Tl₂PuO₂Cl₄ (#12)
functional: r2SCAN+rVV10 shifted to the HSE06 gap
refractive index at 589 nm in a direction 37° from the a axis: 2.12
refractive index n_b at 589 nm: 2.24
refractive index n for 589 nm light polarised at 31° to the c axis: 2.26

Ta(O2)F5 (Imm2)
functional: r2SCAN+rVV10 shifted to the HSE06 gap
n (E ∥ a, λ = 589 nm): 1.50
refractive index n_b at 589 nm: 1.50
refractive index n_c at 589 nm: 1.51